Computed values

Cs3KPd2Cl8 (Fmmm); r2SCAN meta-GGA (remark: doubtful: it includes the strain energy of another functional's geometry); mixing enthalpy with respect to P4/mmm Cs2PdCl4 and P4/mmm K2PdCl4: 6.561 meV/atom